[r2SCAN+rVV10 with the RPA's correction] Mg2ZrN2 in P-3m1, No. 164, neutral vacancy on the Mg sublattice (V_{Mg}): Mg vacancy formation energy with RPA correction = 1.40 eV